DFT results

Task: estimate the optB86b-vdW result for a single sheet of InTe in the GaSe structure type on a polar single sheet of Ga₂Se₃ in the α-In₂Se₃ structure type (√3×√3 on 2×2 cells, rotated by 30°, the polar layer strained to fit, as the polar layer's dipole switches from away from GaSe-type InTe to toward it) (remark: not checked against measurements).
Answer: change in electrostatic potential difference (top vacuum minus bottom vacuum) 2.143 V and change in the mean electrostatic potential at GaSe-type InTe's atoms relative to the polar layer's 1.005 V

Q: What does rev-vdW-DF2 give for monolayer boron phosphide on a polar monolayer of α-In2Se3-type Ga2Se3 (2×2 on √3×√3 cells, rotated by 30°, the polar layer strained to fit, as the polar layer's dipole switches from away from boron phosphide to toward it) (remark: not checked against measurements)?
A: The change in electrostatic potential difference (top vacuum minus bottom vacuum) is 2.129 V, the change in the valence band offset (boron phosphide's edge minus the polar layer's) is -0.948 eV, the change in the conduction band offset (boron phosphide's edge minus the polar layer's) is -1.460 eV and the change in the mean electrostatic potential at boron phosphide's atoms relative to the polar layer's is 0.972 V.